Relaxed structures from a DFT study of SiH3Cl adsorbed on Si-terminated Mo3Si(110) precovered with 3.7 PF3 per nm²

They can include metastable forms and reference structures, such as a clean host or a free molecule. Learned potentials proposed many of the starting structures, and made any amorphous part.

A slab (ClF15H3Mo48P5Si25), relaxed in rev-vdW-DF2 with the first 32 atoms held:
97
Lattice="11.9807 0 0 -3.9936 11.2955 0 0 0 27.5" pbc="T T F"
Si 5.99 0 6
Si 9.984 1.412 6
Si 1.997 2.824 6
Si 5.99 4.236 6
Si -1.997 5.648 6
Si 1.997 7.06 6
Si 5.99 8.472 6
Si -1.997 9.884 6
Mo 0.499 0.706 6.865
Mo 3.494 0.706 6.865
Mo -0.499 3.53 6.865
Mo 8.486 3.53 6.865
Mo 4.493 6.354 6.865
Mo 7.488 6.354 6.865
Mo 0.499 9.178 6.865
Mo 3.494 9.178 6.865
Mo 7.987 0.706 7.729
Mo 5.99 2.118 7.729
Mo 3.994 3.53 7.729
Mo 1.997 4.942 7.729
Mo 0 6.354 7.729
Mo -1.997 7.766 7.729
Mo 7.987 9.178 7.729
Mo 5.99 10.589 7.729
Mo 1.498 2.118 8.594
Mo 10.483 2.118 8.594
Mo 6.489 4.942 8.594
Mo 9.485 4.942 8.594
Mo 2.496 7.766 8.594
Mo 5.491 7.766 8.594
Mo -1.498 10.589 8.594
Mo 1.498 10.589 8.594
Si -0.002 0.002 9.445
Si 3.996 1.409 9.442
Si 7.986 2.82 9.449
Si 0.006 4.235 9.427
Si 3.995 5.65 9.449
Si 7.976 7.058 9.414
Si 0.01 8.467 9.435
Si 3.979 9.885 9.442
Mo 9.426 0.642 10.311
Mo 6.539 0.779 10.324
Mo 5.44 3.454 10.32
Mo 2.559 3.597 10.315
Mo 1.457 6.256 10.335
Mo -1.409 6.425 10.286
Mo -2.556 9.095 10.302
Mo 6.5 9.291 10.303
Mo 1.995 0.703 11.137
Mo 7.982 4.95 11.121
Mo 5.986 6.372 11.139
Mo 3.992 7.773 11.146
Mo -0.007 10.573 11.132
Mo 0.01 2.128 11.153
Mo 9.998 3.548 11.151
Mo 1.974 9.16 11.154
Mo 8.376 7.652 12.002
Mo 0.385 4.782 12.183
Mo 4.37 10.444 12.249
Mo 4.382 1.948 12.255
Mo 7.628 2.317 12.255
Mo 3.583 5.075 12.278
Mo -0.418 7.851 12.298
Mo 7.584 10.702 12.27
Si 6.047 0.088 12.641
Si 9.942 1.311 12.632
Si 2.061 2.91 12.65
Si 5.918 4.156 12.637
Si -2.006 5.771 12.597
Si -2.034 9.811 12.625
Si 1.966 7.011 12.67
Si 6.065 8.56 12.66
H -0.781 8.5 13.935
P 4.033 1.389 14.57
P 8.101 2.942 14.553
P 3.915 5.349 14.624
P 3.99 10.071 14.591
P 7.854 10.922 14.626
Cl 0.032 4.699 14.745
Si -0.387 6.911 14.68
F 8.429 4.476 14.807
F -0.669 11.284 14.823
F 4.722 6.651 15.011
F 2.695 9.238 14.98
F 0.745 0.86 15.083
F 9.379 2.382 15.312
F 3.094 2.243 15.519
F 4.784 4.345 15.493
H -1.631 6.925 15.508
F 4.981 9.241 15.502
F -3.433 9.804 15.508
F 5.186 1.158 15.617
H 0.751 7.307 15.559
F 6.658 11.209 15.616
F 3.772 11.267 15.599
F 2.755 5.514 15.681
F 7.099 2.789 15.752

A slab (ClF15H3Mo48P5Si25), relaxed in rev-vdW-DF2 with the first 32 atoms held:
97
Lattice="11.9807 0 0 -3.9936 11.2955 0 0 0 27.5" pbc="T T F"
Si 5.99 0 6
Si 9.984 1.412 6
Si 1.997 2.824 6
Si 5.99 4.236 6
Si -1.997 5.648 6
Si 1.997 7.06 6
Si 5.99 8.472 6
Si -1.997 9.884 6
Mo 0.499 0.706 6.865
Mo 3.494 0.706 6.865
Mo -0.499 3.53 6.865
Mo 8.486 3.53 6.865
Mo 4.493 6.354 6.865
Mo 7.488 6.354 6.865
Mo 0.499 9.178 6.865
Mo 3.494 9.178 6.865
Mo 7.987 0.706 7.729
Mo 5.99 2.118 7.729
Mo 3.994 3.53 7.729
Mo 1.997 4.942 7.729
Mo 0 6.354 7.729
Mo -1.997 7.766 7.729
Mo 7.987 9.178 7.729
Mo 5.99 10.589 7.729
Mo 1.498 2.118 8.594
Mo 10.483 2.118 8.594
Mo 6.489 4.942 8.594
Mo 9.485 4.942 8.594
Mo 2.496 7.766 8.594
Mo 5.491 7.766 8.594
Mo -1.498 10.589 8.594
Mo 1.498 10.589 8.594
Si 0.003 0.001 9.438
Si 3.984 1.406 9.44
Si 7.983 2.818 9.436
Si 0.003 4.24 9.44
Si 3.995 5.655 9.447
Si 7.987 7.051 9.435
Si 0.003 8.467 9.437
Si 3.99 9.884 9.425
Mo 9.433 0.631 10.309
Mo 6.502 0.807 10.308
Mo 5.43 3.458 10.305
Mo 2.561 3.602 10.307
Mo 1.444 6.267 10.335
Mo -1.447 6.433 10.324
Mo -2.544 9.097 10.314
Mo 6.591 9.234 10.298
Mo 1.986 0.693 11.147
Mo 0.013 2.129 11.145
Mo 9.989 3.536 11.135
Mo 7.972 4.923 11.136
Mo 4.011 7.784 11.13
Mo 1.988 9.184 11.149
Mo 5.993 6.354 11.159
Mo -0.013 10.58 11.158
Mo 4.406 10.472 12.015
Mo 4.386 1.96 12.238
Mo 0.38 4.798 12.24
Mo 8.367 7.616 12.244
Mo -0.404 7.885 12.245
Mo 7.587 2.225 12.267
Mo 3.613 5.111 12.255
Mo 7.569 10.73 12.268
Si 9.949 1.369 12.632
Si 2.07 2.91 12.623
Si 5.937 4.121 12.638
Si -2.004 5.703 12.628
Si 1.981 7.02 12.625
Si 6.03 8.599 12.638
Si 6.076 0.067 12.654
Si -2.065 9.786 12.66
H -0.544 8.143 14.018
Si -0.042 6.576 14.511
P 4.061 1.503 14.569
P 7.854 2.3 14.64
P 3.918 5.632 14.594
P 8.07 7.298 14.607
P 7.533 11.076 14.633
Cl 0.294 4.331 14.737
F 2.844 0.56 14.94
F 4.027 7.171 14.964
F 7.957 5.808 15.127
F -0.165 1.241 15.174
F 9.082 3.123 15.206
H 1.122 6.989 15.348
F 5.233 5.19 15.357
H -1.216 6.432 15.399
F 6.782 7.84 15.363
F 5.128 0.726 15.453
F 8.052 0.989 15.489
F 6.245 10.769 15.486
F 3.756 2.642 15.62
F 6.759 2.958 15.572
F -3.422 10.348 15.591
F 2.913 5.231 15.735
F 9.101 7.818 15.68

A slab (ClF15H3Mo48P5Si25), relaxed in rev-vdW-DF2 with the first 32 atoms held:
97
Lattice="11.9807 0 0 -3.9936 11.2955 0 0 0 27.5" pbc="T T F"
Si 5.99 0 6
Si 9.984 1.412 6
Si 1.997 2.824 6
Si 5.99 4.236 6
Si -1.997 5.648 6
Si 1.997 7.06 6
Si 5.99 8.472 6
Si -1.997 9.884 6
Mo 0.499 0.706 6.865
Mo 3.494 0.706 6.865
Mo -0.499 3.53 6.865
Mo 8.486 3.53 6.865
Mo 4.493 6.354 6.865
Mo 7.488 6.354 6.865
Mo 0.499 9.178 6.865
Mo 3.494 9.178 6.865
Mo 7.987 0.706 7.729
Mo 5.99 2.118 7.729
Mo 3.994 3.53 7.729
Mo 1.997 4.942 7.729
Mo 0 6.354 7.729
Mo -1.997 7.766 7.729
Mo 7.987 9.178 7.729
Mo 5.99 10.589 7.729
Mo 1.498 2.118 8.594
Mo 10.483 2.118 8.594
Mo 6.489 4.942 8.594
Mo 9.485 4.942 8.594
Mo 2.496 7.766 8.594
Mo 5.491 7.766 8.594
Mo -1.498 10.589 8.594
Mo 1.498 10.589 8.594
Si 0.003 0.003 9.43
Si 3.994 1.401 9.427
Si 7.985 2.831 9.445
Si -0.01 4.233 9.426
Si 3.991 5.644 9.433
Si 7.981 7.062 9.438
Si 0.008 8.473 9.445
Si 3.998 9.878 9.437
Mo 9.399 0.652 10.309
Mo 6.577 0.763 10.311
Mo 5.441 3.447 10.322
Mo 2.556 3.614 10.308
Mo 1.437 6.279 10.322
Mo -1.474 6.455 10.309
Mo -2.518 9.08 10.312
Mo 6.548 9.26 10.319
Mo 1.997 0.699 11.137
Mo -0.007 2.116 11.134
Mo 5.978 6.343 11.144
Mo 3.987 7.751 11.143
Mo 9.976 3.543 11.159
Mo 7.987 4.955 11.152
Mo 2.01 9.183 11.151
Mo 0.015 10.587 11.158
Mo 4.409 1.996 12.03
Mo 0.412 4.821 12.027
Mo 7.576 10.713 12.037
Mo 7.569 2.269 12.256
Mo 3.547 5.018 12.307
Mo 8.386 7.65 12.264
Mo -0.384 7.89 12.254
Mo 4.417 10.458 12.264
Si 6.025 8.522 12.641
Si 6.051 0.106 12.671
Si 9.932 1.317 12.652
Si 2.032 2.874 12.65
Si 5.926 4.194 12.67
Si -1.917 5.742 12.67
Si 1.98 6.987 12.67
Si -2.067 9.803 12.658
P 7.741 2.638 14.616
P 8.094 7.492 14.634
P -0.079 8.147 14.607
P 4.362 10.134 14.632
P 3.407 4.822 14.665
F 8.142 4.097 15.081
F 1.123 9.067 15.078
F 6.825 6.703 15.156
F 3.998 8.685 15.151
H 3.284 0.541 15.437
F 3.987 3.546 15.405
F 2.011 4.835 15.407
Cl 0.467 1.225 15.477
F 8.828 1.894 15.501
F 7.933 8.778 15.532
F -1.169 8.861 15.519
F 5.635 10.373 15.529
F 6.521 2.424 15.591
F 4.123 5.909 15.557
F 9.144 6.742 15.554
F 0.187 6.927 15.568
F 3.329 10.906 15.556
Si 2.239 0.774 16.474
H 2.583 1.938 17.328
H -1.991 10.852 17.289

A slab (ClF15H3Mo48P5Si25), relaxed in rev-vdW-DF2 with the first 32 atoms held:
97
Lattice="11.9807 0 0 -3.9936 11.2955 0 0 0 27.5" pbc="T T F"
Si 5.99 0 6
Si 9.984 1.412 6
Si 1.997 2.824 6
Si 5.99 4.236 6
Si -1.997 5.648 6
Si 1.997 7.06 6
Si 5.99 8.472 6
Si -1.997 9.884 6
Mo 0.499 0.706 6.865
Mo 3.494 0.706 6.865
Mo -0.499 3.53 6.865
Mo 8.486 3.53 6.865
Mo 4.493 6.354 6.865
Mo 7.488 6.354 6.865
Mo 0.499 9.178 6.865
Mo 3.494 9.178 6.865
Mo 7.987 0.706 7.729
Mo 5.99 2.118 7.729
Mo 3.994 3.53 7.729
Mo 1.997 4.942 7.729
Mo 0 6.354 7.729
Mo -1.997 7.766 7.729
Mo 7.987 9.178 7.729
Mo 5.99 10.589 7.729
Mo 1.498 2.118 8.594
Mo 10.483 2.118 8.594
Mo 6.489 4.942 8.594
Mo 9.485 4.942 8.594
Mo 2.496 7.766 8.594
Mo 5.491 7.766 8.594
Mo -1.498 10.589 8.594
Mo 1.498 10.589 8.594
Si 11.976 0.003 9.441
Si 3.988 1.403 9.44
Si 7.983 2.82 9.447
Si -0.004 4.232 9.43
Si 3.998 5.643 9.443
Si 7.981 7.045 9.436
Si -0.002 8.467 9.442
Si 3.986 9.878 9.431
Mo 9.425 0.624 10.308
Mo 6.499 0.805 10.32
Mo 5.439 3.452 10.316
Mo 2.589 3.58 10.31
Mo 1.454 6.261 10.308
Mo -1.474 6.459 10.329
Mo -2.572 9.109 10.294
Mo 6.577 9.225 10.308
Mo 1.988 0.698 11.149
Mo 0.01 2.127 11.139
Mo 9.983 3.54 11.139
Mo 4.001 7.762 11.137
Mo 1.987 9.172 11.145
Mo 7.982 4.931 11.155
Mo 5.987 6.343 11.155
Mo -0.016 10.567 11.151
Mo 4.405 10.466 12.027
Mo 0.423 4.843 12.053
Mo 4.372 1.941 12.236
Mo 8.379 7.612 12.235
Mo -0.422 7.87 12.188
Mo 7.592 2.239 12.276
Mo 3.59 5.063 12.262
Mo 7.562 10.721 12.257
Si 9.949 1.354 12.628
Si 1.957 6.992 12.645
Si -2.087 9.779 12.622
Si 6.077 0.061 12.668
Si 2.031 2.937 12.658
Si 5.93 4.128 12.658
Si -1.919 5.702 12.68
Si 6.023 8.574 12.66
H -0.442 8.297 14.117
P 3.981 1.398 14.543
P 7.944 2.341 14.646
P 3.715 5.365 14.623
P 8.119 7.174 14.56
P 7.674 11.047 14.619
F -0.694 11.282 14.825
F 7.548 5.755 14.969
F 0.139 1.185 15.118
F 4.371 6.719 15.112
F 9.268 3.058 15.15
F 8.059 1.028 15.51
F 2.996 2.224 15.475
F 2.425 5.396 15.54
F 7.151 8.004 15.504
Si 0.135 8.115 15.533
F -3.287 10.233 15.527
F 5.133 1.232 15.613
F 6.972 3.127 15.607
F 4.567 4.419 15.56
F 9.357 7.17 15.568
Cl 1.998 8.986 15.61
F 6.418 10.874 15.554
H 0.214 6.674 15.856
H -0.777 8.9 16.396

A slab (ClF15H3Mo48P5Si25), relaxed in rev-vdW-DF2 with the first 32 atoms held:
97
Lattice="11.9807 0 0 -3.9936 11.2955 0 0 0 27.5" pbc="T T F"
Si 5.99 0 6
Si 9.984 1.412 6
Si 1.997 2.824 6
Si 5.99 4.236 6
Si -1.997 5.648 6
Si 1.997 7.06 6
Si 5.99 8.472 6
Si -1.997 9.884 6
Mo 0.499 0.706 6.865
Mo 3.494 0.706 6.865
Mo -0.499 3.53 6.865
Mo 8.486 3.53 6.865
Mo 4.493 6.354 6.865
Mo 7.488 6.354 6.865
Mo 0.499 9.178 6.865
Mo 3.494 9.178 6.865
Mo 7.987 0.706 7.729
Mo 5.99 2.118 7.729
Mo 3.994 3.53 7.729
Mo 1.997 4.942 7.729
Mo 0 6.354 7.729
Mo -1.997 7.766 7.729
Mo 7.987 9.178 7.729
Mo 5.99 10.589 7.729
Mo 1.498 2.118 8.594
Mo 10.483 2.118 8.594
Mo 6.489 4.942 8.594
Mo 9.485 4.942 8.594
Mo 2.496 7.766 8.594
Mo 5.491 7.766 8.594
Mo -1.498 10.589 8.594
Mo 1.498 10.589 8.594
Si 3.997 1.416 9.432
Si 7.997 2.828 9.428
Si 0.001 4.229 9.445
Si 3.994 5.659 9.428
Si 7.984 7.055 9.43
Si -0.004 8.476 9.437
Si 3.986 9.882 9.445
Si -3.988 11.293 9.437
Mo 9.46 0.605 10.31
Mo 6.552 0.781 10.322
Mo 5.431 3.446 10.31
Mo 2.546 3.613 10.322
Mo 1.41 6.297 10.31
Mo -1.412 6.408 10.31
Mo -2.553 9.097 10.316
Mo 6.511 9.276 10.31
Mo 2.009 0.718 11.142
Mo 7.995 4.943 11.14
Mo 5.989 6.361 11.14
Mo 0.007 10.605 11.143
Mo 0 2.105 11.151
Mo 9.992 3.516 11.159
Mo 3.978 7.768 11.159
Mo 1.984 9.172 11.151
Mo 7.576 2.235 12.029
Mo 3.575 5.063 12.03
Mo 8.4 7.644 12.026
Mo 4.438 2.039 12.306
Mo 0.413 4.788 12.255
Mo -0.423 7.898 12.263
Mo 4.378 10.459 12.256
Mo 7.588 10.706 12.259
Si -2.031 9.834 12.639
Si 6.01 0.073 12.67
Si 9.903 1.316 12.67
Si 2.06 2.866 12.671
Si 5.95 4.181 12.653
Si -1.948 5.748 12.658
Si 1.934 6.952 12.671
Si 6.068 8.551 12.658
P 0.237 4.41 14.616
P -0.374 8.213 14.633
P 4.083 10.172 14.615
P 7.88 10.87 14.627
P 4.584 2.228 14.666
F 1.147 0.395 15.127
F -0.187 2.954 15.065
F 2.857 9.281 15.072
F -0.019 9.662 15.16
F 5.981 2.179 15.403
F 4.023 3.496 15.42
F 3.858 1.128 15.535
F -0.841 5.163 15.504
F -1.648 7.963 15.526
F 5.158 9.419 15.507
F 8.077 9.591 15.526
F 7.841 0.094 15.586
F 10.811 0.298 15.552
F 1.459 4.605 15.588
F 0.661 7.443 15.554
H -1.782 10.519 17.613
Cl 1.647 2.037 18.084
H 4.101 0.524 18.458
Si 2.638 0.283 18.563
H -1.723 11.208 19.954

A slab (ClF15H3Mo48P5Si25), relaxed in rev-vdW-DF2 with the first 32 atoms held:
97
Lattice="11.9807 0 0 -3.9936 11.2955 0 0 0 27.5" pbc="T T F"
Si 5.99 0 6
Si 9.984 1.412 6
Si 1.997 2.824 6
Si 5.99 4.236 6
Si -1.997 5.648 6
Si 1.997 7.06 6
Si 5.99 8.472 6
Si -1.997 9.884 6
Mo 0.499 0.706 6.865
Mo 3.494 0.706 6.865
Mo -0.499 3.53 6.865
Mo 8.486 3.53 6.865
Mo 4.493 6.354 6.865
Mo 7.488 6.354 6.865
Mo 0.499 9.178 6.865
Mo 3.494 9.178 6.865
Mo 7.987 0.706 7.729
Mo 5.99 2.118 7.729
Mo 3.994 3.53 7.729
Mo 1.997 4.942 7.729
Mo 0 6.354 7.729
Mo -1.997 7.766 7.729
Mo 7.987 9.178 7.729
Mo 5.99 10.589 7.729
Mo 1.498 2.118 8.594
Mo 10.483 2.118 8.594
Mo 6.489 4.942 8.594
Mo 9.485 4.942 8.594
Mo 2.496 7.766 8.594
Mo 5.491 7.766 8.594
Mo -1.498 10.589 8.594
Mo 1.498 10.589 8.594
Si 3.992 1.417 9.423
Si 7.992 2.828 9.42
Si -0.002 4.236 9.444
Si 3.989 5.655 9.427
Si 0.005 8.476 9.447
Si 3.994 9.88 9.444
Si -3.984 11.289 9.437
Si 7.988 7.063 9.451
Mo 9.471 0.595 10.301
Mo 6.551 0.789 10.302
Mo 5.395 3.473 10.301
Mo 2.537 3.624 10.326
Mo 1.442 6.283 10.325
Mo -1.439 6.433 10.311
Mo -2.541 9.104 10.32
Mo 6.547 9.243 10.311
Mo 2.017 0.717 11.138
Mo -0.012 2.104 11.136
Mo 9.981 3.514 11.143
Mo 7.99 4.938 11.125
Mo 2.002 9.182 11.147
Mo 0.015 10.613 11.141
Mo 5.973 6.341 11.162
Mo 3.986 7.754 11.159
Mo 7.569 2.233 12.025
Mo 8.351 7.568 12.249
Mo 7.607 10.741 12.241
Mo 4.402 2.027 12.253
Mo 0.403 4.814 12.273
Mo 3.597 5.022 12.266
Mo -0.371 7.944 12.261
Mo 4.388 10.481 12.265
Si 1.984 2.86 12.633
Si 6.004 4.149 12.631
Si -1.921 5.736 12.619
Si 6.038 8.581 12.635
Si -2.057 9.799 12.635
Si 6.024 0.096 12.652
Si 9.895 1.33 12.657
Si 1.963 6.957 12.672
H 4.545 1.857 14.045
H 3.478 5.024 14.088
Si 3.968 3.432 14.389
P 7.912 6.877 14.541
P 0.161 4.688 14.644
P -0.059 8.555 14.566
P 4.152 10.236 14.625
P 7.956 11.141 14.586
F 8.002 5.324 14.845
F 0.664 9.946 14.819
F 1.266 0.668 14.981
F 3.234 9.036 15.087
F -0.294 3.286 15.21
F 6.468 7.095 15.163
H 2.848 3.06 15.293
F -0.915 5.547 15.439
F 7.529 0.073 15.537
F 10.943 0.7 15.46
F 1.349 4.957 15.647
F 0.834 7.704 15.559
F -1.239 8.819 15.575
F 5.365 9.877 15.575
F 8.14 9.962 15.614
Cl 5.474 3.83 15.796
F 8.727 7.338 15.8

A slab (ClF15H3Mo48P5Si25), relaxed in rev-vdW-DF2 with the first 32 atoms held:
97
Lattice="11.9807 0 0 -3.9936 11.2955 0 0 0 27.5" pbc="T T F"
Si 5.99 0 6
Si 9.984 1.412 6
Si 1.997 2.824 6
Si 5.99 4.236 6
Si -1.997 5.648 6
Si 1.997 7.06 6
Si 5.99 8.472 6
Si -1.997 9.884 6
Mo 0.499 0.706 6.865
Mo 3.494 0.706 6.865
Mo -0.499 3.53 6.865
Mo 8.486 3.53 6.865
Mo 4.493 6.354 6.865
Mo 7.488 6.354 6.865
Mo 0.499 9.178 6.865
Mo 3.494 9.178 6.865
Mo 7.987 0.706 7.729
Mo 5.99 2.118 7.729
Mo 3.994 3.53 7.729
Mo 1.997 4.942 7.729
Mo 0 6.354 7.729
Mo -1.997 7.766 7.729
Mo 7.987 9.178 7.729
Mo 5.99 10.589 7.729
Mo 1.498 2.118 8.594
Mo 10.483 2.118 8.594
Mo 6.489 4.942 8.594
Mo 9.485 4.942 8.594
Mo 2.496 7.766 8.594
Mo 5.491 7.766 8.594
Mo -1.498 10.589 8.594
Mo 1.498 10.589 8.594
Si 3.997 1.416 9.433
Si 7.997 2.828 9.428
Si 0.001 4.229 9.445
Si 3.994 5.659 9.428
Si 7.984 7.055 9.43
Si -0.004 8.476 9.437
Si 3.986 9.882 9.446
Si -3.988 11.294 9.437
Mo 9.46 0.605 10.31
Mo 6.551 0.781 10.322
Mo 5.431 3.445 10.31
Mo 2.546 3.613 10.322
Mo 1.411 6.297 10.31
Mo -1.411 6.408 10.31
Mo -2.553 9.097 10.315
Mo 6.512 9.277 10.309
Mo 2.009 0.718 11.143
Mo 7.995 4.943 11.14
Mo 5.989 6.361 11.14
Mo 0.007 10.605 11.143
Mo 0 2.104 11.151
Mo 9.992 3.517 11.16
Mo 3.978 7.768 11.16
Mo 1.984 9.172 11.152
Mo 7.576 2.234 12.03
Mo 3.575 5.063 12.03
Mo 8.401 7.644 12.026
Mo 4.438 2.04 12.308
Mo 0.414 4.787 12.256
Mo -0.422 7.899 12.261
Mo 4.376 10.458 12.255
Mo 7.589 10.707 12.26
Si -2.03 9.836 12.639
Si 6.009 0.074 12.67
Si 9.904 1.316 12.672
Si 2.061 2.866 12.67
Si 5.951 4.18 12.652
Si -1.948 5.748 12.657
Si 1.933 6.952 12.673
Si 6.069 8.551 12.657
P 0.242 4.399 14.614
P -0.391 8.201 14.634
P 4.069 10.167 14.613
P 7.869 10.836 14.63
P 4.578 2.234 14.67
F -0.167 2.937 15.063
F 2.822 9.303 15.066
F 1.135 0.333 15.176
F -0.07 9.649 15.18
F 5.974 2.16 15.408
F 4.049 3.527 15.41
F -0.843 5.138 15.507
F -1.673 7.911 15.499
F 5.125 9.381 15.501
F 8.038 9.528 15.493
F 7.856 0.089 15.59
F 10.793 0.25 15.559
F 3.822 1.167 15.551
F 1.463 4.598 15.588
F 0.647 7.437 15.555
H 8.101 6.746 16.991
H 6.511 8.349 17.922
Si 7.732 7.545 18.19
Cl -2.694 8.839 18.628
H 7.526 6.656 19.363

A slab (ClF15H3Mo48P5Si25), relaxed in rev-vdW-DF2 with the first 32 atoms held:
97
Lattice="11.9807 0 0 -3.9936 11.2955 0 0 0 27.5" pbc="T T F"
Si 5.99 0 6
Si 9.984 1.412 6
Si 1.997 2.824 6
Si 5.99 4.236 6
Si -1.997 5.648 6
Si 1.997 7.06 6
Si 5.99 8.472 6
Si -1.997 9.884 6
Mo 0.499 0.706 6.865
Mo 3.494 0.706 6.865
Mo -0.499 3.53 6.865
Mo 8.486 3.53 6.865
Mo 4.493 6.354 6.865
Mo 7.488 6.354 6.865
Mo 0.499 9.178 6.865
Mo 3.494 9.178 6.865
Mo 7.987 0.706 7.729
Mo 5.99 2.118 7.729
Mo 3.994 3.53 7.729
Mo 1.997 4.942 7.729
Mo 0 6.354 7.729
Mo -1.997 7.766 7.729
Mo 7.987 9.178 7.729
Mo 5.99 10.589 7.729
Mo 1.498 2.118 8.594
Mo 10.483 2.118 8.594
Mo 6.489 4.942 8.594
Mo 9.485 4.942 8.594
Mo 2.496 7.766 8.594
Mo 5.491 7.766 8.594
Mo -1.498 10.589 8.594
Mo 1.498 10.589 8.594
Si 3.996 1.416 9.433
Si 7.997 2.828 9.428
Si 0.002 4.228 9.446
Si 3.994 5.658 9.428
Si 7.984 7.056 9.43
Si -0.004 8.477 9.436
Si 3.986 9.883 9.446
Si -3.987 11.294 9.436
Mo 9.461 0.604 10.311
Mo 6.551 0.781 10.322
Mo 5.431 3.445 10.309
Mo 2.546 3.612 10.322
Mo 1.409 6.298 10.311
Mo -1.411 6.406 10.311
Mo -2.553 9.097 10.315
Mo 6.511 9.277 10.31
Mo 2.009 0.717 11.143
Mo 7.995 4.943 11.141
Mo 5.989 6.361 11.14
Mo 0.007 10.605 11.142
Mo -0.001 2.103 11.153
Mo 9.991 3.516 11.161
Mo 3.979 7.768 11.161
Mo 1.984 9.172 11.153
Mo 7.576 2.232 12.031
Mo 3.572 5.063 12.03
Mo 8.401 7.644 12.027
Mo 4.437 2.039 12.309
Mo 0.415 4.79 12.258
Mo -0.423 7.901 12.26
Mo 4.378 10.459 12.258
Mo 7.589 10.706 12.261
Si 5.95 4.179 12.649
Si -2.031 9.836 12.64
Si 6.009 0.075 12.671
Si 9.905 1.316 12.676
Si 2.061 2.866 12.671
Si -1.948 5.748 12.662
Si 1.933 6.953 12.676
Si 6.069 8.55 12.66
P 0.233 4.411 14.616
P -0.369 8.221 14.629
P 4.078 10.162 14.617
P 7.866 10.837 14.636
P 4.575 2.239 14.671
F -0.186 2.952 15.066
F 2.843 9.279 15.063
F 1.136 0.334 15.175
F -0.011 9.668 15.153
F 5.97 2.165 15.409
F 4.047 3.535 15.405
F -0.85 5.157 15.507
F -1.652 7.978 15.512
F 5.143 9.393 15.506
F 8.031 9.533 15.498
F 7.843 0.082 15.591
F 10.793 0.263 15.56
F 3.815 1.176 15.553
F 1.453 4.605 15.592
F 0.653 7.442 15.557
H 8.093 6.504 16.937
H -1.798 6.312 18.189
Si 8.755 6.722 18.252
Cl 8.671 8.739 18.701
H 8.043 5.974 19.32

A slab (F15Mo48P5Si24), relaxed in rev-vdW-DF2 with the first 32 atoms held:
92
Lattice="11.9807 0 0 -3.9936 11.2955 0 0 0 27.5" pbc="T T F"
Si 5.99 0 6
Si 9.984 1.412 6
Si 1.997 2.824 6
Si 5.99 4.236 6
Si -1.997 5.648 6
Si 1.997 7.06 6
Si 5.99 8.472 6
Si -1.997 9.884 6
Mo 0.499 0.706 6.865
Mo 3.494 0.706 6.865
Mo -0.499 3.53 6.865
Mo 8.486 3.53 6.865
Mo 4.493 6.354 6.865
Mo 7.488 6.354 6.865
Mo 0.499 9.178 6.865
Mo 3.494 9.178 6.865
Mo 7.987 0.706 7.729
Mo 5.99 2.118 7.729
Mo 3.994 3.53 7.729
Mo 1.997 4.942 7.729
Mo 0 6.354 7.729
Mo -1.997 7.766 7.729
Mo 7.987 9.178 7.729
Mo 5.99 10.589 7.729
Mo 1.498 2.118 8.594
Mo 10.483 2.118 8.594
Mo 6.489 4.942 8.594
Mo 9.485 4.942 8.594
Mo 2.496 7.766 8.594
Mo 5.491 7.766 8.594
Mo -1.498 10.589 8.594
Mo 1.498 10.589 8.594
Si 0.013 0.001 9.448
Si 3.988 1.406 9.422
Si 8.003 2.826 9.422
Si -0.01 4.24 9.445
Si 3.99 5.66 9.424
Si -0.006 8.481 9.449
Si 4.002 9.878 9.442
Si 7.985 7.058 9.46
Mo 9.472 0.599 10.309
Mo 6.585 0.773 10.3
Mo 5.422 3.434 10.297
Mo 2.524 3.639 10.309
Mo 1.397 6.305 10.31
Mo -1.462 6.433 10.325
Mo -2.545 9.106 10.323
Mo 6.551 9.241 10.314
Mo 2.019 0.736 11.148
Mo 7.972 4.915 11.141
Mo 2.002 9.187 11.139
Mo 0.02 10.624 11.143
Mo 0.006 2.124 11.152
Mo 9.98 3.515 11.16
Mo 5.977 6.329 11.154
Mo 3.983 7.755 11.152
Mo 4.457 2.067 12.118
Mo 7.549 2.208 12.062
Mo 3.561 5.033 12.064
Mo 7.61 10.742 12.248
Mo 0.415 4.819 12.263
Mo 8.356 7.57 12.261
Mo -0.384 7.946 12.253
Mo 4.399 10.462 12.259
Si 6.034 0.094 12.649
Si 6.041 8.567 12.637
Si -2.054 9.804 12.634
Si 9.902 1.328 12.662
Si 2.068 2.89 12.668
Si 5.931 4.152 12.666
Si -1.921 5.726 12.655
Si 1.952 6.96 12.656
P 0.391 4.581 14.634
P 7.928 6.935 14.558
P -0.039 8.543 14.562
P 4.141 10.255 14.62
P 8.001 11.115 14.591
F 7.517 5.418 14.8
F 0.668 9.943 14.808
F 1.326 0.623 14.976
F 3.259 9.033 15.093
F -0.102 3.189 15.196
F 6.717 7.548 15.379
F 7.467 0.088 15.503
F 11.013 0.674 15.49
F 1.701 4.723 15.504
F 0.888 7.703 15.534
F -0.552 5.463 15.552
F -1.206 8.788 15.592
F 8.196 9.921 15.605
F 5.35 9.965 15.595
F 8.992 6.998 15.714
